Relaxed structures from a DFT study of cleavage through a sheet of Co on Ru sites in the (0001) plane of Ru (P63/mmc); 3.95 Co per nm² or 1 per 4 primitive cells of the plane, neutral cell, cut between atomic planes 2.13 Å apart

They can include metastable forms, forms that only their symmetry keeps from distorting, and reference structures, such as a clean host or a free molecule. Many lattices were held, and may come from another functional. Learned potentials proposed many of the starting structures, and made any amorphous part.

A slab (1 Co and 31 Ru atoms, net moment 1.4 μB), relaxed in r2SCAN with the first 8 atoms held:
32
Lattice="5.4084 0 0 2.7042 4.6838 0 0 0 27.4" pbc="T T F"
Ru 1.353 0.78 12.641
Ru 4.058 0.78 12.641
Ru 2.706 3.122 12.641
Ru 5.41 3.122 12.641
Ru 2.706 1.561 14.771
Ru 5.41 1.561 14.771
Ru 4.058 3.903 14.771
Ru 6.762 3.903 14.771
Ru 2.704 1.562 6.337
Ru 5.411 1.562 6.337
Ru 4.058 3.903 6.338
Ru 6.762 3.901 6.337
Ru 1.353 0.779 8.381
Ru 4.058 0.78 8.385
Ru 2.706 3.123 8.381
Ru 5.409 3.123 8.381
Ru 2.706 1.561 10.517
Ru 5.409 1.561 10.517
Ru 4.058 3.903 10.518
Ru 6.762 3.903 10.517
Ru 1.353 0.779 16.891
Ru 4.058 0.78 16.895
Ru 2.707 3.123 16.891
Ru 5.409 3.123 16.891
Ru 2.715 1.555 19.019
Ru 5.4 1.555 19.019
Ru 4.058 3.903 19.011
Ru 6.762 3.914 19.019
Co 4.058 0.78 21.036
Ru 1.353 0.788 21.056
Ru 2.699 3.119 21.056
Ru 5.416 3.119 21.056

A periodic cell of the crystal with a sheet of the guest (CoRu31, net moment 1.8 μB), relaxed in r2SCAN:
{"group": "P-6m2", "cell": {"a": 5.408, "c": 16.931}, "sites": [["Co", "1c", "1/3", "2/3", 0], ["Ru", "1d", "1/3", "2/3", 0.5], ["Ru", "2g", 0, 0, 0.1246], ["Ru", "2g", 0, 0, 0.3742], ["Ru", "2h", "1/3", "2/3", 0.2496], ["Ru", "3j", 0.3321, 0.1661, 0], ["Ru", "3k", 0.3337, 0.1668, 0.5], ["Ru", "6n", 0.004, 0.502, 0.1243], ["Ru", "6n", 0.3341, 0.1671, 0.2492], ["Ru", "6n", 0.5, 0, 0.3748]]}
